Computed values

## HfO2 (Pca21), Sr on Hf's site, charge -1, spin 1/2, about C1 symmetry, nucleus: O with 1 O at 2.07 Å, 2 Hf at 2.08 Å and 1 Sr at 2.33 Å, with the most spin
HSE results
remark: this charge is never the stable one; the electron may be partly the host's own
isotropic ¹⁷O hyperfine coupling a: -54.8 MHz
axial ¹⁷O hyperfine coupling b (A∥ = a + 2b): -97.1 MHz
quadrupole coupling eQVzz/h of ¹⁷O: -10.0 MHz
field-gradient asymmetry η: 0.39
net spin on the atom (in its Voronoi cell): 0.598 electrons
net s spin on the atom (in its PAW sphere): 0.011 electrons